DFT results

compound; space group; system; functional; remark; result
BaSnRuO5; P-6m2; -; r²SCAN; the magnetic order is undecided; "largest atomic moment 1.17 μB; magnetisation 0.11 T; lead of parallel spins over the best other order -31 meV per magnetic atom"
RaAg2Au4; Pmn21; -; r²SCAN; -; net magnetic moment 0.00 μB/atom
NiFe2Se3; Cmme; -; r2SCAN+rVV10; -; "density 5.66 g/cm³; energy above competing phases 24 meV/atom; cohesive energy 4.15 eV/atom; states at Fermi level 0.26 per eV per atom"
Co3PdAs2; P4mm; -; r²SCAN; -; volume 13.2 Å³/atom
Fe3Rh3Pt2; R-3m; -; r²SCAN; -; "density 13.06 g/cm³; energy above competing phases 51 meV/atom; cohesive energy 5.41 eV/atom; states at Fermi level 0.74 per eV per atom"
ZrNO4; P-1; -; r2SCAN+rVV10; -; "density 3.73 g/cm³; energy above competing phases 67 meV/atom; cohesive energy 5.65 eV/atom"
NiCoO2; R-3m; -; HSE06; -; calculated band gap 3.60 eV
SrCaFeNbO6; C2/c; -; HSE06; -; mean altermagnetic splitting in HSE06 0.099 eV
CaPtGa2O5; P21/m; -; r²SCAN; -; "density 7.08 g/cm³; energy above competing phases 147 meV/atom; cohesive energy 4.96 eV/atom"
Fe6Pd; P4/nmm; -; r²SCAN; -; calculated band gap 0.00 eV
Nd2TiVO6; P2/c; -; r²SCAN; 4f moments left out; "largest atomic moment 1.90 μB; magnetisation 0.00 T; lead of parallel spins over the best other order -35 meV per magnetic atom"
HgAs4; P21/c; -; r2SCAN+rVV10; -; "density 6.60 g/cm³; energy above competing phases 52 meV/atom; cohesive energy 2.55 eV/atom"
CuTi2SbO6; P-3; -; r2SCAN+rVV10; -; net magnetic moment 0.00 μB/atom
LaTeSO6; C2/m; -; r2SCAN+rVV10; -; "density 4.87 g/cm³; energy above competing phases 93 meV/atom; cohesive energy 5.07 eV/atom"
Sc10Ti13N27; C2/m; -; PBEsol; -; "shear modulus 138 GPa; Young's modulus 336 GPa"
SnVO4; Cmmm; -; r2SCAN+U; -; "density 5.91 g/cm³; energy above competing phases 27 meV/atom"
GeIrO3; Pm; -; r²SCAN; the magnetic order is undecided; "largest atomic moment 0.23 μB; magnetisation 0.02 T; size of the spin polarisation at Fermi level 4 %; lead of parallel spins over the best other order -6 meV per magnetic atom"
VAu4; I4/m; -; r²SCAN; -; bulk modulus 145 GPa
Ir3Cu5; R-3m; -; r²SCAN; -; net magnetic moment 0.00 μB/atom
Zn4As2Se; P-4; -; r2SCAN+rVV10; -; "density 5.59 g/cm³; energy above competing phases 16 meV/atom; cohesive energy 2.58 eV/atom"
Mn2AlGe; P4/mmm; -; r²SCAN; -; net magnetic moment 0.00 μB/atom
SnGeSi2; P-1; -; r²SCAN; -; volume 24.4 Å³/atom
Ca3LaFe4Si4; P4mm; -; r²SCAN; -; net magnetic moment 0.00 μB/atom
TiVSb; P-3m1; -; r²SCAN; -; "largest atomic moment 2.16 μB; magnetisation 0.05 T; size of the spin polarisation at Fermi level 15 %"
Re4Sb2Se11; P1; -; optB86b-vdW; -; net magnetic moment 0.00 μB/atom
YGa3N4; I-42m; -; r²SCAN; -; "density 5.72 g/cm³; energy above competing phases 187 meV/atom; cohesive energy 4.77 eV/atom"
PtHfIrO6; Pmn21; -; r2SCAN+rVV10; -; volume 11.2 Å³/atom
LaSc3Si3; R3c; -; r²SCAN; -; volume 21.9 Å³/atom
Ru3In2Sn5; I-43m; no spin; r²SCAN; -; formation energy -0.10 eV/atom
Na2Mn2GaTe5; C2; -; r²SCAN; -; bulk modulus 24 GPa
Ag4RuO5; P-1; -; r²SCAN; -; volume 13.5 Å³/atom
WMn2; P63/mmc; -; r²SCAN; -; volume 13.2 Å³/atom